compound, system, method, remark, calculated energy gap between the highest occupied and lowest unoccupied bands of the doped cell on the k-point mesh [eV]
InAlP2 (P-4m2) with Ge on 1.56% of the P sites (3.4×10²⁰ cm⁻³), "ordered alloy, periodic array of neutral dopants, at the undoped r2SCAN lattice, no spin-orbit coupling", TASK on r2SCAN geometries, not checked against measurements; other states lie between the host-like edges, 0.333
bulk AlN (P63mc) in which bismuth occupies 2.78% of the nitrogen positions (impurity density 1.3×10²¹ cm⁻³), "periodic charge-neutral doping, pristine r2SCAN lattice constants, SOC not included", LAK on r2SCAN geometries, not checked against measurements; other states lie between the host-like edges, 2.902